First-principles data

Compound	Symmetry	Functional	Formation energy [eV per atom]
Po3Se	Im-3m	WC	0.05